Computed values

Within r²SCAN+rVV10, the reaction O-AlBr2* + H → O-AlBr* + HBr (ligand's removal by a hydrogen atom; following O-H* + AlBr3 → O-AlBr2* + HBr; the grafted Al is bonded to one O and one OH of the surface) on α-cristobalite SiO2(101) with 4.9 single silanols per nm² (1.63 nm² cell) (remark: no other adsorption site was searched) is found to have a zero-point correction to the adsorption energy of the unreacted molecule of 0.04 eV.
Within HSE06, YIrGe2 (Immm) (r2SCAN structure, axes a < b < c) is found to have an average Fermi velocity of 6.44 ×10⁵ m/s.
the Si-terminated (112) slab of tetragonal WSi2 with In substituted at one Si site 2.5 Å below the surface was studied in rev-vdW-DF2 (remark: metastable, as a structure with a displaced host atom lies over 1 eV lower), where its In height above the topmost atoms of the clean surface equals -2.43 Å, its off-site relaxation distance of indium equals 0.11 Å, its shortest In–Si distance equals 2.64 Å, its shortest In–W distance equals 2.71 Å, its Bader charge of the indium atom equals 0.23 e and its maximum host-atom displacement equals 0.54 Å.
Within r²SCAN ΔSCF on r²SCAN+rVV10 geometries, a surface Si atom (bonded to 3 Si, and to Cl of the adsorbate; 0.3 Å below the adsorbate-free surface's top heavy atom; one of 2 alike) beside reacted SOCl2 (split into OS (on Si) and 2 × Cl (on Si)) on bare Si(100), with buckled dimers (p(2×2)) (coverage 0.85 per nm²) (remark: its lab check passed, but had no case like this; other products may be lower) is found to have a Si 2p3/2 binding energy (referenced to the vacuum level of the adsorbate-free surface, calibrated to one measured line) of 105.02 eV, a Si 2p3/2 core-level shift with respect to the substrate line of 0.78 eV, a Si 2p3/2 BE shift from the substrate line (initial-state part only) of 0.56 eV and a final-state relaxation term in BE(Si 2p3/2) − BE(substrate Si 2p3/2) of 0.22 eV.
interfacial F in the Ir(111)/Ta-TaN(0001) coincidence interface (Ta-terminated TaN, WC structure type) (1 solute per 1.02 nm², 16:13 surface unit cell match, twist angle 13.9°, TaN strain 2.7% and 2.7%) was studied in RPBE (remark: the same calculation in r2SCAN missed its lab check; an idealized interface, with no sites tried inside the TaN; the conductor would break within itself first), where its Rice-Wang ΔW_sep per solute, solute retained on the cleaved Ir surface (< 0 embrittling) equals -0.51 eV.
Within r²SCAN+rVV10, h-BN monolayer, free-standing, with a 21.8° tilt grain boundary of 5- and 7-membered rings with like-atom N-N bonds, and one Mo atom (adsorption site on approach from below) is found to have a Mo Bader charge of 0.09 e, a Hirshfeld magnetic moment of Mo of 5.66 μB, a total magnetic moment of 6 μB and a shortest Mo–B interatomic distance of 2.90 Å.
Within r²SCAN-D4//ωB97X-D3(BJ), the gas-phase dissociation SiMe2(iPr) → SiMe2 + iPr (remark: not checked against measurements) is found to have a BDE at 0 K of 2.41 eV.
free-standing h-BN monolayer with an Cr adatom was studied in r²SCAN+rVV10 (remark: not checked against measurements), where its binding energy of the free neutral atom to the sheet (positive if bound) equals 0.26 eV.
The etch step *MoO2 + *Cl → MoO2Cl(g) (the Mo is an adatom, and takes Cl from the terrace) on Mo(110) whose terrace holds 5.4 Cl atoms per nm² (lateral cell area of 1.12 nm²) was studied in rev-vdW-DF2//r²SCAN+rVV10 (remark: not checked against measurements; a lower path may exist; the product is barely a minimum), where its reverse activation energy from the adsorbed products equals 0.02 eV.
The reaction BH3(g) → BH2* + H* (dissociative adsorption) at the two atoms of one dimer (bare Si and bare Si) on clean Si(001)-(2×1) surface with a nearby P atom in the nearest equivalent top site without a bond to the reaction site (2.36 nm² slab cell) was studied in RPBE//r²SCAN+rVV10 (remark: not checked against measurements), where its reactant adsorption energy (negative if bound) equals -1.68 eV and its ΔE_rxn from the separated reactants to the product equals -1.68 eV.
Sc-doped wurtzite AlN (41.7% of cations replaced), dopants in full columns along [0001] (fully relaxed Al28Sc20N48 supercell) was studied in PBEsol (remark: the same calculation in r2SCAN+rVV10 missed its lab check), where its thickness-mode electromechanical coupling coefficient kt² equals 32.4 %.
A C atom (bonded to 2 H, O and C) of intact adsorbed EtOH on bare Co(0001) slab (at a coverage of 1.19/nm²) was studied in RPBE ΔSCF on r²SCAN+rVV10 geometries, where its binding energy Eb of the carbon 1s level with respect to the Fermi energy after calibration to one experimental line equals 286.50 eV.
Within LDA, polar orthorhombic (Pca21) Hf0.5Zr0.5O2 with Sr on 6.25% of the cation sites and compensating vacancies on 3.12% of the O sites ((111) film at -2% biaxial strain, one quasi-random Hf15Zr15Sr2O62 cell, single domain, axis 1 the long one and 3 along the polarization as counted from fluorite) (remark: not checked against measurements) is found to have an elastic constant C44 of 72 GPa, an elastic constant C55 of 71 GPa and an elastic constant C66 of 93 GPa.
Within B3LYP-D4/C-PCM, the second transition state in the aqueous cleavage of the Si-C bond of Si(OSiH3)(OH)2-CH3 (a cluster model of a low-k organosilicate) by F⁻ (3 further explicit waters, etchant at 1 mol/L, associative path; at this point: Si-C breaks and H transfer) is found to have a Si–C distance to the leaving group of 2.526 Å and a magnitude of the imaginary vibrational frequency of 1152 cm⁻¹.
An O atom (neighbours Ga at 1.87 Å (which has 3 O), Ga at 1.94 Å (5 O), In at 2.27 Å (5 O); 3.38 Å from the defect) at an O vacancy (charge +1; the missing O was bonded to 1 In and 2 Ga; nearest metals Ga at 1.9 Å, Ga at 2.0 Å, In at 2.5 Å, In at 2.9 Å and Ga at 3.2 Å) in a-InGaO (In:Ga = 1:1) was studied in r2SCAN (remark: not checked against measurements; a learned potential made the glass; it may ionize in a larger cell; this form is never the stable one in HSE06), where its ¹⁷O isotropic hyperfine coupling constant equals -37.3 MHz, its oxygen-17 principal hyperfine parameter A of smallest magnitude equals -25.4 MHz, its ¹⁷O hyperfine principal value (intermediate in magnitude) equals -25.8 MHz and its oxygen-17 principal hyperfine parameter A of largest magnitude equals -60.7 MHz.
Within HSE06 (relaxed in HSE06), the O-site Cl dopant in amorphous InGaZnO (In/Ga/Zn = 2/1/2) (fourfold O site in the pristine host with Ga at 1.82 Å and In at 2.17, 2.27 and 2.31 Å, EF = EC, ½Cl2 and ½O2 as references) (remark: a learned potential made the glass; not checked against measurements; one site in one model) is found to have a formation energy in charge state +1 of 2.48 eV and a formation energy in charge state -1 of 4.51 eV.
O trapped at a vacancy of Ir in IrAl (Pm-3m) (O next to 4 Al and 1 Ir, including the vacancy's formation, O taken from H2O with release of H2, removed Ir referred to the pure element) was studied in r²SCAN+rVV10 on rescaled r²SCAN geometries (remark: not checked against measurements; the real crystal is probably full of vacancies, unlike this ideal one), where its energy of solution ΔE_sol (ZPE not included) equals 1.36 eV and its dissolution energy with r2SCAN zero-point correction equals 1.12 eV.
Within RPBE//rev-vdW-DF2, CCHCH2CHCCHCH2CO* + O* → CCHCH2CHCCCH2CO* + OH* on Ir(111) (remark: the barrier may be too low, as DFT didn't follow the whole path) is found to have a reaction barrier referenced to the separately adsorbed reactants of 1.25 eV.
An ordered monolayer of the thiol C10H5F17S (R-SH → RS* + ½ H2, R = 1H,1H,2H,2H-perfluorodecyl) on adsorbate-free Au(111) surface (1-molecule cell, 3.43 molecules/nm²) was studied in rev-vdW-DF2 (remark: not checked against measurements; without the herringbone reconstruction), where its work function of the bare surface equals 5.47 eV.
thermal ALD of NbSi2 on Si-terminated NbSi2(10-12) from NbCp(CO)4, then SiHCl3, then H2 (doses: 10 Pa for 2 s then 100 Pa for 10 s then 100 Pa for 10 s, with 5 s purges) was studied in a mean-field microkinetic model on RPBE//rev-vdW-DF2 (worse than guessing on published processes) (remark: this model missed its lab check; the model has no sink for the precursor's carbon, so any that stays limits growth; saturation is unsure, as dense layers rebuild the surface; no growth of NbSi2; that may be false, as this functional puts deposition too far uphill), where its net Nb loading per cycle at T = 100 °C equals 0.00 atoms/nm², its net Si loading per cycle at T = 100 °C equals 0.00 atoms/nm², its net Nb loading per cycle at T = 200 °C equals 0.00 atoms/nm² and its net Si loading per cycle at T = 200 °C equals 0.00 atoms/nm².
The Zr_Al defect in cubic Zr3Al (Pm-3m) was studied in RPBE + dilute-defect thermodynamics (remark: not checked against measurements), where its Arrhenius formation energy at 300 °C at exact stoichiometry equals 0.79 eV, its effective defect formation energy E_f,eff from the local Arrhenius slope of concentration at 300 °C, off-stoichiometric with 0.2 at.% excess Al equals 1.58 eV and its effective defect formation energy E_f,eff from the local Arrhenius slope of concentration at 300 °C, off-stoichiometric with 0.2 at.% excess Zr equals 0.00 eV.
the gas-phase dissociative ionization e⁻ + GaMeF2 → GaF2 + CH3⁺ + 2 e⁻ was studied in r²SCAN-D4//ωB97X-D3(BJ) (remark: not checked against measurements), where its thermochemical reaction threshold ΔE(0 K) equals 13.22 eV.
polar orthorhombic (Pca21) ZrO2 with Sc on 6.25% of the cation sites and V on 6.25% of the cation sites (0 GPa, Zr28Sc2V2O64 quasirandom supercell, single configuration, single domain, 1-axis on the long axis, 3-axis on the polarization vector as defined from cubic fluorite) was studied in r²SCAN+rVV10 (remark: not checked against measurements), where its elastic constant C44 equals 73 GPa, its elastic constant C55 equals 55 GPa and its elastic constant C66 equals 90 GPa.
Within PBEsol ΔSCF on HSE06 geometries, an N atom (bonded to 3 Si at 1.71 to 1.73 Å; 1.7 Å from the defect's centre; 6.2 Å into the amorphous Si3N4 from the interface) at a Si dangling bond (backed by three N) (charge -1; 5.4 Å into the amorphous Si3N4 from the interface) in a stack of model structure 2 for Si3N4 capped with SiO2 (remark: atoms' shifts narrowly missed their lab check; one small model of the interface; the defect has rebonded away from its first site; not converged with the cell's size) is found to have a N 1s core-electron binding energy shift (ΔCEBE), zeroed at the interior average of the amorphous Si3N4 film without the defect of -0.57 eV and an initial-state term of the N 1s XPS chemical shift, measured from the mean peak position within the amorphous Si3N4 layer of the model without the defect of -0.63 eV.
Within r²SCAN+rVV10, wurtzite AlN co-doped with Mg (8.33% of cation sites) and Zr (8.33% of cation sites) ((0001) film, +1% biaxial strain, one Al40Mg4Zr4N48 SQS) is found to have an average Born effective charge of N perpendicular to the c axis of -2.61 e and an average Born effective charge of N, ∥ c of -2.81 e.
Within r²SCAN+rVV10, a freestanding (112)-oriented tetragonal Hf0.5Zr0.5O2 (P42/nmc) thin film with a thickness of 8 cation layers (Miller indices referred to a 3.6 × 3.6 × 5.2 Å cell, alternating Hf and Zr planes, 2 H2O adsorbed per 37 Å² cell on each surface) (remark: not checked against measurements; it may have no barrier to the lower form; only metastable) is found to have a ΔE vs. bulk m-phase (P21/c) and free H2O at 0 K of 193.1 meV per cation and a relative energy (vs. this slab's lowest-energy structure found) of 94 meV per cation.
Within r²SCAN+rVV10, polar orthorhombic (Pca21) ZrO2 with Ba on 3.12% of the cation sites and compensating vacancies on 1.56% of the O sites ((001) film at -2% biaxial strain, one quasi-random Zr31BaO63 cell, uniform polarization reversal with the polar and spacer layers swapping roles) is found to have a saddle-point volume per cation site of 33.40 Å^3 and a calculated electronic band gap (at the transition state) of 4.2 eV.
Within harmonic transition-state theory on r²SCAN+rVV10//rev-vdW-DF2, *MoO(HCl)NCl3 → *MoONCl3 + *HCl on β-Mo2N(001) (Mo/N-terminated) (remark: the same calculation in rev-vdW-DF2 missed its lab check on barriers; a lower minimum than the products' lies just after the saddle; only an estimate, as no saddle converged) is found to have a log10 of the reverse reaction rate per site in s⁻¹ at unit coverages and 300 °C of 9.1.
Within HSE06+rVV10 on r²SCAN+rVV10 geometries, one Al adatom on free-standing monolayer h-BN with a four-atom hole (one N and its three neighbours) whose 6 rim atoms are replaced by O (landing site, 68 atoms in the sheet supercell) is found to have an E_HOMO − E_vac (atom side) of -2.68 eV and a LUMO level, with the atom-side vacuum level as zero of -1.45 eV.
Within PBE0-D3(BJ), gaseous GaH2(NEtMe) is found to have a permanent dipole moment of 0.78 D, an energy of the highest occupied molecular orbital of -6.33 eV, a calculated HOMO-LUMO energy gap of 5.43 eV, a ZPVE of 326.2 kJ/mol, a standard molar entropy at 298 K of 364 J/(mol K) and an ω of the strongest IR band (harmonic) of 2008 cm⁻¹.
the aqueous equilibrium [Co(H2O)6]³⁺ + C2H7NO ⇌ [Co(C2H7NO)(H2O)4]³⁺ + 2 H2O (ligand, in any protonation state: ethanolamine) was studied in ωB97M-V/SMD//B3LYP-D4 with 12 explicit outer waters plus a DLPNO-CCSD(T) correction found without them (remark: the same calculation in ωB97M-V/SMD missed its lab check; the method's mean absolute error on like measurements is 2.3 log units), where its log10 of the stability constant at 25 °C equals 14.1.
wz-GaN with O impurities on 6.25% of anion lattice sites, compensated by vacancies on 2.08% of cation lattice sites (fully relaxed Ga47N45O3 supercell) was studied in r²SCAN+rVV10 (remark: not checked against measurements), where its piezoelectrically stiffened longitudinal sound velocity along the c axis equals 7.99 km s⁻¹.